Simulation summary

Crystal & Space group & Case & Method & Result \\
\hline
Mg-Hf-Pd compound MgHfPd$_2$ & P6$_3$/mmc & copper-for-palladium substitution ($\mathrm{Cu_{Pd}}$), 1 in 16 & SCAN+rVV10 & density of states within about 0.4 eV of the Fermi level 0.559 states/eV per atom \\
In$_6$Se$_3$S$_5$ & R3m & - & HISS & density of states within about 0.4 eV of the Fermi level 0.286 states/eV per atom \\
Ca-La-Zn compound CaLa$_2$Zn$_3$ & P4/mmm & lithium-for-zinc substitution ($\mathrm{Li_{Zn}}$) (next to 4 Ca and 4 La), 1 in 12 & TASK & density of states within about 0.4 eV of the Fermi level 0.667 states/eV per atom \\
C15 NbCo$_2$ & - & cadmium-for-niobium substitution ($\mathrm{Cd_{Nb}}$), 1 in 8 & AM05 & density of states within about 0.4 eV of the Fermi level 1.604 states/eV per atom; spin polarisation near the Fermi level -15.25 %; net spin moment of the cell 8.046 μB; largest spin moment on one atom 0.566 μB \\
barium strontium indium oxide BaSr$_2$InO & P4/mmm & neutral missing strontium atom ($\mathrm{V_{Sr}}$), 30-atom cell & BLYP & density of states within about 0.4 eV of the Fermi level 0.695 states/eV per atom \\
Sc$_5$As$_4$Se & Immm & neutral missing scandium atom ($\mathrm{V_{Sc}}$) (site 2 of 3), 30-atom cell & HSE & density of states within about 0.4 eV of the Fermi level 0.080 states/eV per atom \\
Pt4SSe5Te2 & P3m1 & Cl substituting for Se (site 1 of 5), 1 in 15 & rev-vdW-DF2 & density of states within about 0.4 eV of the Fermi level 0.335 states/eV per atom \\
V8Rh & I4/mmm & neutral V vacancy (next to 2 Rh and 6 V), 27-atom cell & rev-vdW-DF2 & density of states within about 0.4 eV of the Fermi level 1.238 states/eV per atom \\